formula; space group; case; theory; remark; result
ilmenite-type zinc metatitanate; -; substitutional bismuth on the zinc site, substituted fraction x = 1/8; r2SCAN; -; "net μ_spin per cell 1 μB; maximum spin magnetic moment on a single atom 0.209 μB"
RbVN2; Fd-3m, cubic; neutral vanadium vacancy, 32 atoms per supercell; r2SCAN+D3(BJ); -; "net μ_spin per cell 4.971 μB; maximum spin magnetic moment on a single atom 0.449 μB"
Ca2CrPO7; Cm, monoclinic; neutral oxygen vacancy (site 2 of 5), 33 atoms per supercell; WC; -; "net μ_spin per cell 3 μB; maximum spin magnetic moment on a single atom 0.947 μB"
BaCaZnTe3; Cmcm, orthorhombic; neutral zinc vacancy, 36 atoms per supercell; HSE06; doubtful; net μ_spin per cell 2 μB
magnesium boron nitride (Mg3BN3); P4/mmm, tetragonal; substitutional sodium on the magnesium site (5-fold site), substituted fraction x = 1/24; OFR2; doubtful; "net μ_spin per cell 0.333 μB; maximum spin magnetic moment on a single atom 0.133 μB"
LaOH; F-43m; F substituting for O, 1 in 8; DD-RSH-CAM; doubtful; "net μ_spin per cell 0.250 μB; maximum spin magnetic moment on a single atom 0.013 μB"
Li2MnTeO6; R3, rhombohedral; substitutional niobium on the tellurium site, substituted fraction x = 1/4; HSE06; -; "net μ_spin per cell 11 μB; maximum spin magnetic moment on a single atom 2.752 μB"
In3Ga5N8; Pm; neutral In vacancy (site 1 of 3), 32-atom cell; r2SCAN; -; "net μ_spin per cell 3 μB; maximum spin magnetic moment on a single atom 0.673 μB"
Ba2MgF6; P-3m1; O substituting for F, 1 in 18; TASK; -; "net μ_spin per cell 0.998 μB; maximum spin magnetic moment on a single atom 0.778 μB"
In2Ga4PSb5; P3m1, trigonal; neutral antimony vacancy (site 5 of 5), 48 atoms per supercell; r2SCAN; doubtful: the moment doesn't fit the electron count, so bands are partly filled on this k-mesh; "net μ_spin per cell 0.556 μB; maximum spin magnetic moment on a single atom 0.062 μB"
In7NAs6; R3m; neutral In vacancy (site 2 of 7), 42-atom cell; r2SCAN; doubtful: the moment doesn't fit the electron count, so bands are partly filled on this k-mesh; "net μ_spin per cell 2.75 μB; maximum spin magnetic moment on a single atom 0.712 μB"
Ti3CrTe8; R-3m, rhombohedral; neutral antisite chromium on the titanium sublattice, 24 atoms per supercell; HSE06; -; "net μ_spin per cell 8.3 μB; maximum spin magnetic moment on a single atom 3.331 μB"
scheelite-type BaMoO4; I41/a; Sn substituting for Mo, 1 in 8; PBEsol+SOC; -; "net μ_spin per cell 2.005 μB; maximum spin magnetic moment on a single atom 0.332 μB; largest single-atom μ_orb (magnitude) 0.001 μB"
α-tellurium dioxide; -; substitutional copper on the tellurium site, substituted fraction x = 1/16; MS0; -; "net μ_spin per cell 1 μB; maximum spin magnetic moment on a single atom 0.154 μB"
Ba4NiSbO8; P2/m, monoclinic; substitutional lutetium on the barium site (site 2 of 2), substituted fraction x = 1/8; r2SCAN; -; "net μ_spin per cell 3 μB; maximum spin magnetic moment on a single atom 1.375 μB"
MgZrIrAl; F-43m, cubic; substitutional tantalum on the zirconium site, substituted fraction x = 1/8; PBEsol; doubtful: the moment doesn't fit the electron count, so bands are partly filled on this k-mesh; "net μ_spin per cell 0.625 μB; maximum spin magnetic moment on a single atom 0.041 μB"